compound; symmetry; theory; density ρ [g/cc]; E_compound − E_competing phases [meV atom⁻¹]; E_coh [eV atom⁻¹]
FeTiTaO6; P42nm; r2SCAN; 6.47; 17; 6.58